Calculated properties

[HSE06] HgTe5 [#154]: theoretical smallest valence-to-conduction band separation at the same k-point = 1.30 eV
[HSE06] LiCuS2 [#58]: theoretical smallest valence-to-conduction band separation at the same k-point = 1.57 eV